Calculated properties

crystal & space group & system & functional & remark & result \\
\hline
Li2TaNbP2Cl2 & P-6m2 & - & PBE+D3(BJ) & - & ΔH$_{f}$ -0.69 eV per atom \\
SrLaZnNbO6 & F-43m & - & DFT-PBE & - & lattice parameter a 8.060 Å; calculated density 6.100 g cm⁻³; average nearest-neighbor distance 2.156 Å \\
orthorhombic Hf2 Mo1 Si4 Ta1 & Pmm2 & - & DFT-PBEsol & - & calculated density 9.610 g cm⁻³; average nearest-neighbor distance 2.626 Å; lattice parameter a 3.298 Å; b 7.989 Å; lattice parameter c 4.894 Å; ⟨d⟩ from the Hf site to its 12 NNs 2.885 Å \\
hexagonal Nb1 S2 Te2 W1 & P$\bar{6}$m2 & - & DFT (LDA) & doubtful: it includes the strain energy of another functional's geometry & ΔH$_{f}$ -0.64 eV per atom \\
monoclinic Al1 As2 Ga2 Sb1 & Cm & - & PBE+D3 & - & computed lowest direct band-gap energy E$_{dir}$ 0.315 eV \\
perovskite CaHfO$_{3}$ & - & +0.5% biaxial strain in the (100) plane & DFT-PBE & - & average electron effective mass 0.82 mₑ \\
rhombohedral Al2 B2 Se7 Sr1 & R32 & - & MACE-MPA-0 (machine-learned potential) & - & minimum optical phonon frequency ω$_{min}$ at the Γ point (imaginary modes negative) -73.38 1/cm \\
tetragonal Nb1 Re1 W2 & P4mm & - & DFT-PBEsol & - & second-order elastic constant C$_{33}$ 500.9 GPa; second-order elastic constant C$_{44}$ 132.2 GPa; Poisson's ratio ν$_{H}$ in the Hill approximation 0.302; isotropic aggregate V$_{P}$ 5.369 km/s; S-wave velocity of the polycrystalline material 2.861 km/s; Debye temperature from elastic wave velocities 379.0 K \\